Simulation summary

Ti4MoWNi2Si8 [Cm] by RPBE (remark: doubtful: it includes the strain energy of another functional's geometry) -> enthalpy of mixing ΔH_mix from the Pm end members Ti2MoNiSi4 and Ti2WNiSi4 -0.299 meV atom⁻¹